## Mg$_{4}$RhPt$_{3}$ (I4/mmm)
r2SCAN meta-GGA results
density of states at the Fermi level: 0.18 per eV per atom

## CeRh (Cmcm)
r2SCAN meta-GGA results
Drude plasma energy ħΩ_p: 3.63 eV
√⟨v_F²⟩: 2.68 ×10⁵ m/s
interconnect figure of merit ρλ: 12.0 ×10⁻¹⁶ Ω m²
min. plasma freq.: 3.27 eV
ω$_{p}$,max: 4.00 eV
ρλ product along the best axis: 10.3 ×10⁻¹⁶ Ω m²

## K$_{2}$Na$_{3}$At$_{5}$ (C2/m)
r2SCAN+rVV10 results
volume per atom: 40.9 A^3/atom

## Pd$_{2}$PtSn (P4/mmm)
r2SCAN meta-GGA results
interband ε$_{2}$ at 3 eV: 14
interband ε$_{2}$ at 5 eV: 6.7

## Ba3ZnTa2O9 (P-3m1)
r2SCAN meta-GGA results
E(VB) − E(VB−1): 0.00 eV

## Ra$_{3}$PbSe$_{4}$ (Cmmm)
r2SCAN+rVV10 results
nearest-neighbour Pb–Se distance: 3.22 Å
nearest-neighbour Ra–Se distance: 3.32 Å

## Y$_{2}$PtGe$_{3}$ (Fmmm)
r2SCAN meta-GGA results
interband ε$_{2}$ at 0.5 eV: 22
interband ε$_{2}$ at 0.75 eV: 17
interband ε$_{2}$ at 1 eV: 18
interband ε$_{2}$ at 1.25 eV: 14
interband ε$_{2}$ at 1.5 eV: 20
interband ε$_{2}$ at 2 eV: 25

## K$_{2}$LaUTe$_{4}$ (P2/m)
r2SCAN+rVV10 results
m(U): 2.83 μB